Computed values

| formula | symmetry | method | formation energy from the elements [eV/atom] |
|---|---|---|---|
| ScMgAlO4 | No. 160 | DFT (r2SCAN) | -3.38 |